Simulation summary

PBEsol gives Cs₂PbCdCl₆ (P4/mmm) (+0.5% biaxial strain in the (001) plane) an electron effective mass m* of 0.37 m0. PBE gives TiSi2O6 (C2) (-1.2% uniaxial strain along [010]) (remark: doubtful) an electron effective mass m* of 5.77 m0. PBE+D3 gives SiCO₄ (C222₁) an electron effective mass m* of 0.57 m0. LDA predicts that SbNbC₂ (R3m) has an electron effective mass m* of 0.40 m0.